According to transition-state theory on HSE06-D3(BJ)//r²SCAN+rVV10, the reaction OH* + PhCOOH → C7H5O2* + H2O (PhCOOH = benzoic acid) on methyl-terminated amorphous SiO2 with residual OH (2.8 Si-CH3 and 1.4 OH per nm²), a model of SiOCH (1.45 nm² surface unit cell, gas-phase pressure of 10 Pa) (remark: not checked against measurements; one patch of a glass that a learned potential made; the slab may have a lower form) has a Arrhenius activation energy of desorption of the gaseous product (250 °C) of 0.36 eV and a log10 of the rate constant of desorption of the gaseous product in s⁻¹ (250 °C) of 11.1.

At the HSE06 ΔSCF on r²SCAN geometries level, the fluorine–fluorine complex (F_O–F_O) in monoclinic HfO2 (P21/c, No. 14) (charge 0, on the O site with 3 Hf at 2.04 to 2.14 Å, atom: F with 3 Hf at 2.15 to 2.58 Å, 1 F at 2.27 Å and 5 O at 2.50 to 2.72 Å, part of the defect) (remark: such values missed their lab check, which had only other elements) shows a core-level F 1s binding-energy shift (relative to F on O's site at charge +1) of -0.97 eV.

According to LAK on r²SCAN geometries, an H atom (of a hydroxyl; nearest O at 0.966 and 2.20 Å; its O has Ga at 1.89 Å (which has 4 O), Zn at 2.19 Å (5 O)) at interstitial H (charge -1; as a hydroxyl; nearest metals Ga at 2.4 Å, Zn at 2.7 Å, Ga at 2.9 Å, In at 3.1 Å and In at 3.2 Å) in In-Ga-Zn oxide (amorphous, 1:3:2 metal atomic ratio) (remark: such values missed their lab check, which had only other elements; a learned potential made the glass; metals trap two of the electrons, and in HSE06 such forms are almost never as stable as charge +1; includes a lasting rearrangement of the glass) has a quadrupole coupling C_Q of ²H of 0.302 MHz and a field-gradient asymmetry η of 0.04.

According to HSE06 on r²SCAN+rVV10 geometries, Pb-doped α-PbO2-type TiO2 (1 Pb_Ti + 1 V_O per 12 f.u.) (lowest-energy config. found, stress σ = 0, s.g. P1) (remark: not checked against measurements; the α-PbO2-type cell is partly reconstructed; the α-PbO2-type cell's phonons weren't tested) has a calculated band gap of 3.81 eV.

According to B2GP-PLYP-D3(BJ)//ωB97X-D3(BJ), the gas-phase dissociation InMe3(OMe2) → InMe3 + Me2O (remark: not checked against measurements) has a bond dissociation energy at 0 K of 0.56 eV.

According to ωB97M-V/C-PCM//B3LYP-D4, Ga-O cleavage by aqueous acetic acid in a Ga(OH)2(H2O)-OGa(OH)2(H2O) cluster representing Ga2O3 (with 3 extra explicit water molecules and 1 M etchant, route where the new group first attaches to the metal) (remark: this method missed its lab check; the metal has fewer neighbors than in many solids, so may react far more easily than its film; the metal may hold too few waters; ωB97M-V's barriers on metals are below measured ones; forms with a further bridge, which can be much lower, were left out) has a Gibbs energy barrier at 25 °C (largest rise from the reactants or any minimum reached first) of 40.5 kJ/mol and a log10 of the Eyring rate per bond in s⁻¹ (25 °C, 1 mol/L of etchant) of 5.7.

According to DFT (r2SCAN), a Ga atom (bonded to 4 O; 3.15 Å from the defect) at an O vacancy holding one H (charge -1; as H on metal; the missing O was bonded to 2 In and 1 Ga; nearest metals In at 1.8 Å, Ga at 2.1 Å, In at 2.4 Å, In at 3.5 Å and Ga at 3.5 Å) in amorphous InGaZnO4 (cooled at 270 K/ps) (remark: such values missed their lab check; a learned potential made the glass; it may ionize in a larger cell; metals trap two of the electrons, and in HSE06 such forms are almost never as stable as charge +1) has a quadrupole coupling C_Q of ⁷¹Ga of 29.6 MHz and a field-gradient asymmetry η of 0.39.

According to r²SCAN+rVV10, a short-circuited SrRuO3/BaTiO3/SrRuO3 (001) capacitor with a tetragonal P4mm film and SrO-terminated electrodes (thickness 17 cation planes, terminated by TiO2, in-plane biaxial strain -2%, SrRuO3 in the cubic perovskite structure strained to match the ferroelectric, abrupt junctions, single-domain state, plane 1 at the interface that P points away from) (remark: not checked against measurements) has a mean cation Bader charge in cation plane 7 of 2.29 e, a mean cation Bader charge in cation plane 8 of 1.56 e, a mean cation Bader charge in cation plane 9 of 2.29 e, a mean cation Bader charge in cation plane 10 of 1.56 e, a mean cation Bader charge in cation plane 11 of 2.29 e and a mean cation Bader charge in cation plane 12 of 1.56 e.

At the DD-PBE0 on HSE06 geometries level, the vacancy–vacancy complex (V_In–V_O) in bixbyite In2O3 (Ia-3, No. 206) (charge 0, spin 1/2, on the In site with 6 O at a mean 2.19 Å, about C1 symmetry, nucleus: In with 6 O at 2.09 to 2.22 Å, 2.17 Å from the atom with the most spin) (remark: this charge is never the stable one; the isotropic part lacks core polarization) shows an isotropic ¹¹⁵In hyperfine coupling a of -103 MHz and an axial ¹¹⁵In hyperfine coupling b (A∥ = a + 2b) of -2.95 MHz.

According to r²SCAN + Boltzmann transport with a constant mean free path, MoNiP8 (P-31c) (r2SCAN structure) (remark: this method missed its lab check; the mean Hall coefficient's sign depends on the scattering that is assumed; the bands' parts of the mean Hall coefficient nearly cancel, so unequal scattering could change even its sign) has an ordinary weak-field Hall coefficient at 295 K (negative if electron-like) (field along a) of 6.15 ×10⁻¹⁰ m³/C, an ordinary weak-field Hall coefficient at 295 K (negative if electron-like) (field along c) of 15.1 ×10⁻¹⁰ m³/C and an ordinary weak-field Hall coefficient at 295 K (negative if electron-like) (averaged over directions) of 9.13 ×10⁻¹⁰ m³/C.

At the rev-vdW-DF2 level, WOCl4 adsorbed at the bare (110) facet of NiAl (adsorbed as the whole molecule, 1.08 per square nanometre) (remark: the same calculation in r2SCAN+rVV10 missed its lab check; partly dissociated, with a bond stretched by over 18%) shows an adsorption energy (negative if bound) of -2.28 eV.

At the r²SCAN+rVV10 level, a t-ZrO2 (110) slab in vacuum (P42/nmc, 2 cation layers) (2 adsorbed H2O per face per 26 Å² surface unit cell, indices based on a 3.6 × 3.6 × 5.2 Å unit cell) (remark: not checked against measurements) shows a change from the bulk in the spacing between cation layers 1 and 2 (counted from the surface, mean of both faces) of 0.3 %.

At the CCSD(T)//ωB97X-D3(BJ) level, the gas-phase dissociative electron attachment e⁻ + EtOH → CH2OH⁻ + CH3 (parent molecule: ethanol) (remark: not checked against measurements) shows a thermochemical threshold energy at 0 K of 3.87 eV.

According to rev-vdW-DF2, CCCHCHCHCC adsorbed on Mo(110) (remark: this method missed its lab check) has a formation energy (against CH4(g) and H2(g)) of 5.81 eV.

According to scalar-relativistic r²SCAN, a single gas-phase pair of neutral Tc and Hf atoms (lowest-energy electronic state found) has a highest occupied orbital energy (0.8 Å apart) of -2.49 eV, a highest occupied orbital energy (0.9 Å apart) of -2.68 eV, a highest occupied orbital energy (1 Å apart) of -2.77 eV, a highest occupied orbital energy (1.1 Å apart) of -2.84 eV, a highest occupied orbital energy (1.2 Å apart) of -2.93 eV and a highest occupied orbital energy (1.3 Å apart) of -3.07 eV.

According to transition-state theory on r²SCAN+rVV10, the ligand transfer F* + Si(CH3)4 → CH3* + SiF(CH3)3, which hands CH3 to the added Al atom (originally bonded to 5 F) on α-AlF3 (01-12) surface with one additional AlF3 unit on it (simulation cell with a 1.92 nm² cross-section parallel to the surface) (remark: this method missed its lab check on barriers; a higher saddle may lie on the way; the barrier may be largely the molecule's release from another site) has a log10 of the rate constant of crossing the barrier in s⁻¹ (from the adsorbed state, 150 °C) of -4.9, a log10 of the rate constant of crossing the barrier in s⁻¹ (from the adsorbed state, 250 °C) of -1.4 and a log10 of the rate constant of crossing the barrier in s⁻¹ (from the adsorbed state, 350 °C) of 1.0.